| compound | symmetry | method | lowest zone-center optical phonon frequency (negative if imaginary) [cm⁻¹] |
|---|---|---|---|
| MoSnPbO$_6$ | P312 | DFT-PBEsol | -53.51 |